First-principles data

Formula	Functional	Remark	Result
Mo on Se's site beside a vacancy of Se across the layer in free-standing monolayer 2H-MoSe2	HSE	not checked against measurements	formation energy when neutral (from bcc Mo and solid Se) 7.47 eV; formation energy when neutral (Mo-rich) 5.16 eV; formation energy when neutral (Se-rich) 9.78 eV
Ir on Mo's site in free-standing monolayer 2H-MoS2	rev-vdW-DF2	not checked against measurements	formation energy when neutral (from fcc Ir and bcc Mo) 4.26 eV
arsenic atom replacing selenium in a free-standing 2H-WSe2 monolayer	r2SCAN+rVV10	depends on the cell's size; a carrier spreads over the cell; a lower bound, as the guest's own compounds aren't counted; not checked against measurements	formation energy when neutral (W-rich, with As from solid As) 0.93 eV; formation energy when neutral (Se-rich, with As from solid As) 1.74 eV
Nb_W+V_S defect complex in free-standing 2H-WS2 single layer	HSE	a lower bound, as the guest's own compounds aren't counted; not checked against measurements	formation energy when neutral (W-rich, with Nb from bcc Nb) 1.01 eV; formation energy when neutral (S-rich, with Nb from bcc Nb) -0.36 eV
free-standing monolayer 2H-MoTe2 with a vacancy on the Mo site and an adjacent adsorbed H atom	r2SCAN+rVV10	the same atoms are lower as another defect; not checked against measurements	formation energy when neutral (from H2 gas and bcc Mo) 3.93 eV
silver atom replacing tin in a free-standing 1T-SnS2 monolayer	HSE	a lower bound, as the guest's own compounds aren't counted; not checked against measurements	formation energy when neutral (Sn-rich, with Ag from fcc Ag) 3.30 eV; formation energy when neutral (S-rich, with Ag from fcc Ag) 1.95 eV
Cr_Mo in free-standing monolayer MoSi2N4	HSE	a hybrid suits the metal reservoir poorly; not checked against measurements	formation energy when neutral (from bcc Cr and bcc Mo) 1.95 eV
Ge on N's site in free-standing monolayer h-BN	rev-vdW-DF2	depends on the cell's size; not checked against measurements	formation energy when neutral (from diamond-structure Ge and N2 gas) 7.61 eV
Sn on In's site in free-standing monolayer InSe	rev-vdW-DF2	a carrier spreads over the cell; a lower bound, as the guest's own compounds aren't counted; not checked against measurements	formation energy when neutral (In-rich, with Sn from α-Sn) 1.00 eV; formation energy when neutral (Se-rich, with Sn from α-Sn) 0.11 eV